DFT results

compound	space group	functional	result
LiSc2NiSi2	P-62m	DFT (r2SCAN)	crystal density 3.69 g/cm^3; ΔE vs. competing phases 42 meV/atom; atomization energy per atom 4.65 eV atom⁻¹; electronic density of states at the Fermi level N(E_F) 0.46 per eV per atom
Cr1 La2 Mn1 O6	P1̄	DFT (r2SCAN)	crystal density 6.68 g/cm^3; ΔE vs. competing phases 22 meV/atom; atomization energy per atom 6.24 eV atom⁻¹
Au2 F8 Sr1	I4/m	DFT (r2SCAN)	crystal density 5.65 g/cm^3; ΔE vs. competing phases 44 meV/atom; atomization energy per atom 3.47 eV atom⁻¹
magnesium metavanadate (MgV₂O₆)	C2/c	DFT (r2SCAN)	crystal density 3.04 g/cm^3; ΔE vs. competing phases -17 meV/atom; atomization energy per atom 5.80 eV atom⁻¹
Si2B7N9	R3m	DFT-PBE	crystal density 2.03 g/cm^3; ΔE vs. competing phases 92 meV/atom; atomization energy per atom 6.67 eV atom⁻¹
NiBe2B	Pnma	DFT-PBE	crystal density 4.57 g/cm^3; ΔE vs. competing phases 23 meV/atom; atomization energy per atom 4.86 eV atom⁻¹; electronic density of states at the Fermi level N(E_F) 0.37 per eV per atom
Ga1 Na3 P2	I4̄2d	DFT (r2SCAN)	crystal density 2.63 g/cm^3; ΔE vs. competing phases 77 meV/atom; atomization energy per atom 2.60 eV atom⁻¹
Ni6Cd2B	Fm-3m	DFT-PBE	crystal density 8.88 g/cm^3; ΔE vs. competing phases 49 meV/atom; atomization energy per atom 4.11 eV atom⁻¹; electronic density of states at the Fermi level N(E_F) 0.81 per eV per atom